tetragonal NTi [I4/mmm], S_N, doped at 1 in 16, biaxially strained by +0.75% in the (001) plane / DFT (LDA) / DOS within ~0.4 eV of E_F: 0.404 states/eV per atom
MgSnAs2 [R3m], Te substituting for As (next to 3 Mg and 1 Sn), 1 in 14 / PW91 / DOS within ~0.4 eV of E_F: 0.133 states/eV per atom
orthorhombic CoFe6Mn [Amm2], neutral V_Fe (site 1 of 4), simulation box of 32 atoms / DFT-PBEsol / DOS within ~0.4 eV of E_F: 1.060 states/eV per atom / spin polarisation in the vicinity of the Fermi level: 31.11 % / cell spin magnetic moment: 62.51 μB / highest spin moment of any atom: 2.471 μB
Ti2C [Fd-3m], neutral Ti vacancy, 24-atom cell / revTPSS / DOS within ~0.4 eV of E_F: 0.691 states/eV per atom
orthorhombic PtSi2Zr [Pmc21] / DFT (r2SCAN) / DOS within ~0.4 eV of E_F: 0.454 states/eV per atom
CsCl-type CoSi [Pm-3m], Ru_Co, site fraction 1/16 / DFT-PBE (remark: doubtful: the average over energy may be far from the value at the Fermi level itself, and can even change the other way) / DOS within ~0.4 eV of E_F: 0.616 states/eV per atom / spin polarisation in the vicinity of the Fermi level: -31.07 %
cubic CN3Zr4 [Pm-3m], Pb_Zr (next to 2 C and 4 N), 6.25% Pb doping / optB88-vdW / DOS within ~0.4 eV of E_F: 0.308 states/eV per atom
orthorhombic ordered Si0.5Ge0.5 [Iba2] / DFT-PBE / DOS within ~0.4 eV of E_F: 0.151 states/eV per atom / enthalpy of mixing ΔH_mix with respect to pure Ia-3 silicon and Ia-3 germanium: 26.63 meV atom⁻¹
AlBAsSb [R3m] / DFT-PBE / DOS within ~0.4 eV of E_F: 0.201 states/eV per atom
trigonal GaIn2Te3 [P-3m1] / optB88-vdW / DOS within ~0.4 eV of E_F: 0.421 states/eV per atom
orthorhombic ordered WGe0.5Si1.5 [Fdd2] / revTPSS / DOS within ~0.4 eV of E_F: 0.151 states/eV per atom
trigonal Al3Cu [P-3m1], Cd_Al (next to 9 Al and 3 Cu), site fraction 1/27 / DFT (LDA) / DOS within ~0.4 eV of E_F: 0.326 states/eV per atom
monoclinic CdO6Sn5 [Pm], N_O (site 3 of 6), 8.33% N doping / r2SCAN+rVV10 / DOS within ~0.4 eV of E_F: 0.109 states/eV per atom
rhombohedral ordered Si0.5Sn0.5 [R3m] / DFT-PBEsol (remark: doubtful) / DOS within ~0.4 eV of E_F: 0.129 states/eV per atom
orthorhombic C5HfMo2Nb2 [Imm2] / DFT-PBE / DOS within ~0.4 eV of E_F: 0.455 states/eV per atom
theta-Al2Cu [I4/mcm], Ag substituting for Cu, 1 in 8 / SCAN / DOS within ~0.4 eV of E_F: 0.333 states/eV per atom
tetragonal CSi [I4/mmm], B_C, doped at 1 in 16, biaxially strained by +2% in the (001) plane / DFT (r2SCAN) / DOS within ~0.4 eV of E_F: 0.149 states/eV per atom
monoclinic Hf3MoN2 [C2] / DFT-PBEsol / DOS within ~0.4 eV of E_F: 0.527 states/eV per atom
rhombohedral NiPdSi4 [R-3m] / DFT (r2SCAN) / DOS within ~0.4 eV of E_F: 0.292 states/eV per atom
rock-salt PSn [Fm-3m], Sb_Sn, site fraction 1/16 / r2SCAN+D3(BJ)-ATM+SOC / DOS within ~0.4 eV of E_F: 0.315 states/eV per atom
orthorhombic CGe3Si4 [Amm2], Bi_Si (next to 2 C), site fraction 1/16 / DFT-PBE / DOS within ~0.4 eV of E_F: 0.144 states/eV per atom
CrSb2 [Pnnm], Sn substituting for Sb, 1 in 16 / vdW-DF-cx (remark: not the ground state) / DOS within ~0.4 eV of E_F: 0.507 states/eV per atom / spin polarisation in the vicinity of the Fermi level: -8.93 % / cell spin magnetic moment: 23.51 μB / highest spin moment of any atom: 3.024 μB
trigonal S2Se2TaW [P3m1], neutral V_Ta, simulation box of 24 atoms / r2SCAN+D3(BJ) / DOS within ~0.4 eV of E_F: 0.240 states/eV per atom
monoclinic CSi7 [C2/m], neutral V_Si (site 5 of 7), simulation box of 32 atoms / optB88-vdW / DOS within ~0.4 eV of E_F: 0.156 states/eV per atom